First-principles data

formula, symmetry, theory, remark, E_form [eV/atom]
Mg3CdPb2O8, R-3m, r²SCAN, doubtful: it includes the strain energy of another functional's geometry, -1.9